First-principles data

| crystal | system | functional | intensity-weighted ⟨ν̃_harm⟩ [cm-1] | anharmonic frequency (Morse estimate) [cm-1] | vibrational wavenumber in the harmonic approximation with hydrogen exchanged for deuterium [cm-1] |
|---|---|---|---|---|---|
| NH2/H-terminated Si(100)-(2×1) (one of each per dimer, all NH2 on the same side of the dimer row) | band of the antisymmetric N-H stretch of NH2 bonded to Si (4 modes per cell) at the reacting site before the step N-H* + MoO2Cl2 → N-MoO2Cl* + HCl, 1.2 nm² supercell | r2SCAN+rVV10 | 3566 | 3407 | 2628 |